Simulation summary

| Formula | Space group | System | Functional | Remark | Equilibrium vacancy-mechanism diffusion activation energy Q, measured from its lowest-energy site [eV] |
|---|---|---|---|---|---|
| cubic Ag | Fm3̄m, No. 225 | Ca dissolved | RPBE on r²SCAN geometries | the same calculation in r2SCAN missed its lab check on differences between solutes | 0.96 |
| W | Pm-3n | dissolved La | RPBE on r²SCAN geometries | the same calculation in r2SCAN missed its lab check on differences between solutes | 4.93 |
| Cu | Fm-3m | dissolved Y | optB86b-vdW on r²SCAN geometries | the same calculation in r2SCAN missed its lab check on differences between solutes | 1.26 |
| cubic Au | Fm3̄m, No. 225 | W dissolved | optB86b-vdW on r²SCAN geometries | the same calculation in r2SCAN missed its lab check on differences between solutes | 2.27 |
| Ta | Im-3m | dissolved La | PBEsol on r²SCAN geometries | the same calculation in r2SCAN missed its lab check on differences between solutes | 3.40 |
| Nb | Im-3m | dissolved Sc | optB86b-vdW on r²SCAN geometries | the same calculation in r2SCAN missed its lab check on differences between solutes | 2.98 |
| Hf | P63/mmc | dissolved Si | optB86b-vdW on r²SCAN geometries | the same calculation in r2SCAN missed its lab check on differences between solutes | 3.22 |
| hexagonal Os | P6₃/mmc, No. 194 | Pd dissolved | optB86b-vdW on r²SCAN geometries | the same calculation in r2SCAN missed its lab check on differences between solutes | 6.01 |